Calculated properties

With r²SCAN, we obtain for an O atom (neighbours In at 2.07 Å (which has 4 O), Zn at 2.12 Å (4 O), In at 2.14 Å (5 O), In at 2.18 Å (5 O); 2.53 Å from the defect) at an O vacancy holding one H (charge +1; as H on metal; the missing O was bonded to 1 In, 1 Ga and 1 Zn; nearest metals Ga at 1.7 Å, Zn at 2.0 Å, In at 2.3 Å, Ga at 2.8 Å and Ga at 3.3 Å) in low-density amorphous InGaZnO4 (5.53 g/cm³) (remark: not checked against measurements; a learned potential made the glass; includes a lasting rearrangement of the glass; without the cell's charged background, about 0.2 eV higher per unit of positive charge; with the core hole its sign may differ) an initial-state oxygen 1s core-electron binding energy minus its mean value in the film without defects of 0.68 eV and a change in the atom's initial-state O 1s binding energy on introducing the defect of 0.63 eV.